Calculated properties

rev-vdW-DF2 run on ZrTiSe3Te in No. 6, neutral Se-site vacancy (site 3 of 6), 24-atom cell, chemical potentials of the pure elements (remark: doubtful: it includes the strain energy of another functional's geometry) finished: formation enthalpy = 3.34 eV
HSE06 hybrid DFT run on TiRh2Ni in No. 123, neutral Ni-site vacancy, 32-atom cell, chemical potentials of the pure elements (remark: doubtful: it includes the strain energy of another functional's geometry) finished: formation enthalpy = 2.34 eV
r2SCAN meta-GGA run on RbBeI3 in No. 12, neutral Xe interstitial, 30-atom cell, chemical potentials of the pure elements finished: formation enthalpy = 1.00 eV
r2SCAN+D4 run on Zn7S4Se3 in No. 146, neutral Se on the S site (site 1 of 2), 28-atom cell, chemical potentials of the pure elements finished: formation enthalpy = 0.43 eV
r2SCAN meta-GGA run on Mg14MnBi in No. 187, neutral Mn on the Mg site (next to 1 Bi, 10 Mg and 1 Mn), 32-atom cell, chemical potentials of the pure elements finished: formation enthalpy = 0.28 eV
DFT (PBEsol) run on Ge2Si in No. 4, neutral Ge-site vacancy (site 4 of 4), supercell size: 24 atoms, chemical potential limit: Si-rich finished: formation enthalpy = 2.48 eV
HSE06 hybrid DFT run on Ga2AlB3As6 in No. 8, neutral B-site vacancy (site 3 of 3), 48-atom cell, chemical potentials of the pure elements (remark: doubtful: it includes the strain energy of another functional's geometry) finished: formation enthalpy = 2.30 eV
AM05 run on Zn8Se3Te5 in No. 8, neutral Te-site vacancy (site 5 of 5), 32-atom cell, chemical potentials of the pure elements (remark: doubtful: it includes the strain energy of another functional's geometry) finished: formation enthalpy = 3.01 eV
MACE-MPA-0+D3(BJ) (machine-learned potential) run on Y2ScInN4 in No. 25, neutral In interstitial, 32-atom cell, chemical potentials of the pure elements finished: formation enthalpy = 7.70 eV
r2SCAN meta-GGA run on La8AsSe4S3 in No. 166, neutral La-site vacancy (next to 1 As, 2 S and 3 Se), 32-atom cell, chemical potentials of the pure elements finished: formation enthalpy = 2.65 eV
DFT (PBEsol) run on HfNb2AlC2 in No. 194, neutral Hf-site vacancy, 48-atom cell, chemical potentials of the pure elements finished: formation enthalpy = 6.63 eV
r2SCAN+D3(BJ) run on VCl3 in P-31m, neutral V vacancy, 24-atom cell, V-rich (remark: doubtful: the run may have ended in a false, metastable or unconverged electronic or spin state) finished: formation enthalpy = 5.48 eV